Within r²SCAN+U, quasi-harmonic to first order, spinel Cr₂ZnO₄ is found to have a r2SCAN+U mean linear CTE at 300 K of 5.0 10⁻⁶/K, a r²SCAN+U average coefficient of linear thermal expansion between 300 and 1000 K of 6.6 10⁻⁶/K and a r2SCAN+U Grüneisen parameter γ at 300 K of 1.00. In the lab, Cr2ZnO4 (Fd-3m) shows a linear thermal expansion coefficient of 8.72 10⁻⁶/K (spinel).
Within r²SCAN+U, quasi-harmonic to first order, Cs2PbMnF6 (space group Fm-3m) is found to have a r2SCAN+U mean linear CTE at 300 K of 15.8 10⁻⁶/K, a r²SCAN+U average coefficient of linear thermal expansion between 300 and 1000 K of 16.7 10⁻⁶/K, a r2SCAN+U Grüneisen parameter γ at 300 K of 1.29 and an αK_T at 300 K from r²SCAN+U of 2.62 MPa/K.
Within r²SCAN+U, quasi-harmonic to first order, Al₃FeO₆ (space group No. 146) is found to have a r2SCAN+U mean linear CTE at 300 K of 6.0 10⁻⁶/K, a r²SCAN+U average coefficient of linear thermal expansion between 300 and 1000 K of 7.9 10⁻⁶/K and a r2SCAN+U Grüneisen parameter γ at 300 K of 1.36.
AlCr(BO3)2 (space group R-3) was studied in r²SCAN+U, quasi-harmonic to first order, where its r2SCAN+U mean linear CTE at 300 K equals 5.0 10⁻⁶/K, its r²SCAN+U average coefficient of linear thermal expansion between 300 and 1000 K equals 6.8 10⁻⁶/K and its r2SCAN+U Grüneisen parameter γ at 300 K equals 1.10.